Simulation summary

Within r2SCAN meta-GGA, LuBiO₂ (No. 166) (+1.5% strain along the [0001] axis, no transverse cell relaxation) is found to have a density of states within about 0.2 eV of the Fermi level of 0.115 states/eV per atom, an energy relative to the unstrained cell of 2.946 meV/atom and a uniaxial stress, positive in tension of 3.994 GPa.